Calculated properties

When YNaRbCsCl6 in #216 is calculated with LDA, the computed band gap is 4.91 eV.

When ordered Sn0.25Ge0.5Si0.25O2 in #81 is calculated with MACE-MPA-0 (machine-learned potential), the elastic constant C44 is 9.31 GPa, the Poisson's ratio (Hill average) is 0.276, the longitudinal speed of sound in a polycrystal is 3.817 km/s, the transverse speed of sound in a polycrystal is 2.125 km/s and the elastic Debye temperature is 269.1 K.

When SrHOCl in #186 (biaxially strained by +0.75% in the (11-20) plane) is calculated with PBEsol (remark: doubtful), the hole mass (harmonic mean over directions) is 3.765 m_e.

We ran LDA on LiNi5P in #123 (+1.5% strain applied along the [110] axis) and found that its density of states within about 0.2 eV of the Fermi level is 1.155 states/eV per atom and its largest spin moment on one atom is 0.000 μB.

We ran HSE06 on silver bifluoride in #194 and found that its bulk modulus is 38 GPa.

We ran HSE06+D3(BJ) on C10H10I4N2Pt in #12 and found that its computed smallest direct gap is 1.446 eV.

When IrCo5Ti6 in #71 is calculated with r2SCAN, the formation energy is -0.54 eV per atom.

When Au4PtSc5 in #123 is calculated with SCAN+rVV10, the volume is 18.5 Å³ per atom.

We ran PBEsol on SnFeMnV in #216 and found that its density of states within about 0.2 eV of the Fermi level is 0.261 states/eV per atom, its mean Fermi velocity is 2.244 10⁵ m/s, its shear modulus (Hill average) is 102.9 GPa, its Young's modulus (Hill average) is 267.9 GPa, its elastic constant C11 is 366.7 GPa and its elastic constant C12 is 153.7 GPa.

We ran r2SCAN on Sr10N4SeS3 in P1 (-1% biaxial strain in the (010) plane) and found that its computed smallest direct gap is 1.226 eV.

When Fe3CrNb2 in #194 (+1.2% strain applied along the [0001] axis) is calculated with PBEsol+DMFT, the largest lasting moment of a d shell in the paramagnet is 0.506 μB, the largest instantaneous moment of a d shell is 2.027 μB and the mass enhancement of the quasiparticles is 1.495.

When ZnCu2GeTe3Se in #38 (ordering with Cm symmetry, 42% of pairs unlike) is calculated with HSE06 (remark: doubtful: it includes the strain energy of another functional's geometry), the energy relative to the Cm order with 50% unlike pairs is 7.890 meV/atom.

When Sn6Pd4AuCo in #164 is calculated with MACE-MPA-0 (machine-learned potential), the elastic constant C44 is 44.83 GPa, the Poisson's ratio (Hill average) is 0.365, the longitudinal speed of sound in a polycrystal is 3.656 km/s, the transverse speed of sound in a polycrystal is 1.683 km/s and the elastic Debye temperature is 206.0 K.

We ran mBEEF on BiHfCa2O6 in #14 (remark: doubtful: it includes the strain energy of another functional's geometry) and found that its formation energy is -2.79 eV per atom.

We ran HSE06 on TiPt4SSe9 in #156 and found that its computed band gap is 0.00 eV.

When Ru3Te2 in #155 is calculated with HSE06, the computed band gap is 0.00 eV.

We ran r2SCAN on CaPdSn6 in P4/mmm and found that its formation energy is -0.17 eV per atom.

When TaMn2CoO6 in #1 is calculated with r2SCAN (remark: doubtful: it includes the strain energy of another functional's geometry), the formation energy is -2.23 eV per atom.

We ran rSCAN on ZnCd2S2Se in #107 and found that its computed band gap is 0.15 eV.

We ran MN15-L on 1T-silicon ditelluride in #164 (-1.2% strain applied along the [1-100] axis) and found that its density of states within about 0.2 eV of the Fermi level is 0.334 states/eV per atom and its mean Fermi velocity is 4.783 10⁵ m/s.

When PbTiMg2 in #123 is calculated with SG4 (remark: without LO-TO splitting), the highest zone-center phonon frequency is 281 cm⁻¹.

When W3Ta2 in #166 (-4.5% strain applied along the [0001] axis) is calculated with AM05, the volume is 15.9 Å³ per atom.

We ran PBEsol on CdCa2AsSb in #36 and found that its mean electron effective mass is 0.12 electron masses.

We ran PBEsol on Ba2TiSnO6 in Fm-3m (-1.5% biaxial strain in the (001) plane) (remark: without LO-TO splitting) and found that its highest zone-center phonon frequency is 782 cm⁻¹.

We ran PET-MAD-S 1.6 (machine-learned potential) on Ba2SnIn in Cm and found that its shear modulus (Hill average) is 10.04 GPa, its Young's modulus (Hill average) is 25.65 GPa, its Poisson's ratio (Hill average) is 0.277, its longitudinal speed of sound in a polycrystal is 2.661 km/s, its transverse speed of sound in a polycrystal is 1.478 km/s and its elastic Debye temperature is 136.9 K.

When Rb2CoF4 in I4/mmm (+2% uniaxial strain along [110], other dimensions held) is calculated with PBEsol, the net magnetic moment is 0.43 μB per atom.

When Hf2InP in P63/mmc (+0.75% biaxial strain in the (0001) plane) is calculated with SCAN+rVV10, the density of states within about 0.2 eV of the Fermi level is 0.291 states/eV per atom.

We ran MGGAC on RhC6N6H3 in P-31m (on the lattice of CoC6N6H3) and found that its computed band gap is 6.51 eV.

We ran MACE-MPA-0 (machine-learned potential) on MgAlInHfO6 in R3 and found that its volume is 11.3 Å³ per atom.

We ran HSE06 on RbNCO in #160 (remark: without LO-TO splitting) and found that its highest zone-center phonon frequency is 2257 cm⁻¹.

We ran MACE-MPA-0 (machine-learned potential) on Ni4Ga3Ge in R3 and found that its shear modulus (Hill average) is 59.79 GPa, its Young's modulus (Hill average) is 158.3 GPa, its elastic constant C11 is 225.7 GPa, its elastic constant C12 is 108.1 GPa, its elastic constant C13 is 111.7 GPa and its elastic constant C33 is 231.7 GPa.

We ran vdW-DF2 on Ir9CrSc2 in #123 and found that its density of states within about 0.4 eV of the Fermi level is 0.860 states/eV per atom, its spin polarisation near the Fermi level is 3.40 % and its largest spin moment on one atom is 0.517 μB.